Task: estimate the r²SCAN+rVV10 result for neutral antisite gallium on the indium sublattice (site 5 of 5) in GaIn5P3As3 [#6] (24-atom cell, from the pure elements).
Answer: E_f 0.02 eV

Q: What does r²SCAN+D3(BJ)-ATM give for neutral antisite arsenic on the phosphorus sublattice (site 4 of 6) in AlGa3P3As [#25] (32-atom cell, from the pure elements)?
A: The E_f is 0.23 eV.

Task: estimate the LDA result for a neutral Mg interstitial in MgGe2I6 [P-1] (36-atom cell, from the pure elements) (remark: doubtful: it includes the strain energy of another functional's geometry).
Answer: E_f 0.13 eV

Q: What does PET-OMAD-S (machine-learned potential) give for a neutral tantalum vacancy (next to 5 As, 3 P and 3 Ta) in MoTa3As4P4 [#8] (36-atom cell, from the pure elements)?
A: The E_f is 4.22 eV.

Q: What does PBEsol give for a neutral Sn vacancy in Pt5SnP [P4/mmm] (28-atom cell, from the pure elements)?
A: The E_f is 1.52 eV.

Task: estimate the AM05 result for a neutral Se vacancy (5-fold site) in Ba3MgLa3Se8 [R-3m] (30-atom cell, from the pure elements) (remark: doubtful: it includes the strain energy of another functional's geometry).
Answer: E_f 4.74 eV

Task: estimate the HSE06 result for a neutral Ca vacancy (next to 2 Au and 14 Zn) in Ca3Au2Zn9 [C2/m] (28-atom cell, from the pure elements) (remark: doubtful: it includes the strain energy of another functional's geometry).
Answer: E_f 2.32 eV

Task: estimate the r²SCAN result for a neutral barium interstitial in ZrScBa2O6 [#225] (30-atom cell, from the pure elements).
Answer: E_f 2.09 eV

Task: estimate the PBEsol result for a neutral titanium vacancy (site 2 of 3) in Al8CuTi3 [#44] (24-atom cell, from the pure elements).
Answer: E_f 2.07 eV

Q: What does r²SCAN give for a neutral Ag vacancy (site 2 of 2) in AgSAsO [P21] (32-atom cell, from the pure elements)?
A: The E_f is 0.91 eV.

Task: estimate the N12 result for a neutral silicon vacancy (next to 3 Si) in Sn3Si4C3 [#8] (30-atom cell, from the pure elements) (remark: doubtful: it includes the strain energy of another functional's geometry).
Answer: E_f 0.82 eV

Q: What does r²SCAN give for a neutral S interstitial in Zr4AsN2S [P-6m2] (32-atom cell, from the pure elements)?
A: The E_f is 3.80 eV.

Q: What does PET-OMat-S (machine-learned potential) give for a neutral H interstitial in Sc2Pd8Te [P4/mmm] (33-atom cell, from the pure elements)?
A: The E_f is 0.13 eV.

Q: What does HSE06 give for a neutral Pd-on-Ni antisite in SrPdNiZn [R3m] (32-atom cell, from the pure elements) (remark: doubtful: it includes the strain energy of another functional's geometry)?
A: The E_f is -1.13 eV.

Task: estimate the r²SCAN result for a neutral scandium vacancy in ZnCoSc [#157] (27-atom cell, from the pure elements) (remark: doubtful).
Answer: E_f 0.94 eV

Task: estimate the HSE06 result for a neutral magnesium vacancy in Mg2RbCsSb2 [#99] (24-atom cell, from the pure elements) (remark: doubtful: it includes the strain energy of another functional's geometry).
Answer: E_f 2.94 eV

Task: estimate the PBEsol result for a neutral selenium interstitial in Zn2Cd5S6Se [#160] (42-atom cell, from the pure elements).
Answer: E_f 1.89 eV

Q: What does vdW-DF2 give for a neutral palladium vacancy (site 1 of 3) in Pd4La3 [#148] (28-atom cell, Pd-rich) (remark: doubtful: it includes the strain energy of another functional's geometry)?
A: The E_f is 1.29 eV.

Q: What does r²SCAN give for a neutral Si vacancy in CaAl2Si2 [P63/mmc] (30-atom cell, from the pure elements)?
A: The E_f is 1.85 eV.

Q: What does mBEEF give for neutral antisite tellurium on the silver sublattice (5-fold site) in Ag3TeS3 [#11] (28-atom cell, from the pure elements) (remark: doubtful: it includes the strain energy of another functional's geometry)?
A: The E_f is 1.02 eV.

Task: estimate the MACE-MPA-0 (machine-learned potential) result for neutral antisite titanium on the manganese sublattice in RuMnTiSi [#216] (32-atom cell, from the pure elements).
Answer: E_f 0.84 eV

Q: What does OFR2 give for a neutral Ta vacancy in TaIr7 [Fm-3m] (32-atom cell, Ir-rich) (remark: doubtful: it includes the strain energy of another functional's geometry)?
A: The E_f is 0.88 eV.

Task: estimate the r²SCAN result for a neutral Ir vacancy in ZrIr2Zn [Fm-3m] (32-atom cell, from the pure elements).
Answer: E_f 1.42 eV

Q: What does HSE06 give for a neutral Hf-on-Mn antisite in MnHfF6 [Fm-3m] (32-atom cell, from the pure elements) (remark: doubtful: it includes the strain energy of another functional's geometry)?
A: The E_f is 2.53 eV.

Task: estimate the HSE06 result for a neutral Ga vacancy (next to 2 Ga, 6 Zn and 4 Zr) in Zr2Zn3Ga3 [Pmmm] (32-atom cell, from the pure elements) (remark: doubtful: it includes the strain energy of another functional's geometry).
Answer: E_f 2.25 eV

Task: estimate the PBEsol result for a neutral arsenic vacancy (site 1 of 3) in Ga7As5Sb2 [#44] (28-atom cell, from the pure elements).
Answer: E_f 2.78 eV

Task: estimate the r²SCAN result for a neutral P vacancy (site 2 of 3) in In6NP3As2 [Cm] (36-atom cell, from the pure elements) (remark: doubtful).
Answer: E_f 2.12 eV

Q: What does r²SCAN+rVV10 give for a neutral Te interstitial in WMoS2Te2 [P-3m1] (48-atom cell, from the pure elements)?
A: The E_f is 2.62 eV.

Task: estimate the LDA result for a neutral nickel vacancy in AgNiMg2 [#123] (32-atom cell, from the pure elements) (remark: doubtful: it includes the strain energy of another functional's geometry).
Answer: E_f 0.43 eV

Q: What does r²SCAN give for a neutral carbon vacancy (site 6 of 6) in MoW3Si2C6 [#156] (48-atom cell, from the pure elements)?
A: The E_f is 0.23 eV.

Q: What does HSE06 give for a neutral palladium vacancy (10-fold site) in SnPdSc [#190] (36-atom cell, from the pure elements) (remark: doubtful: it includes the strain energy of another functional's geometry)?
A: The E_f is 2.64 eV.

Task: estimate the OFR2 result for neutral antisite lanthanum on the calcium sublattice (site 1 of 2) in Sn12LaCa3 [#123] (32-atom cell, from the pure elements) (remark: doubtful: it includes the strain energy of another functional's geometry).
Answer: E_f -0.88 eV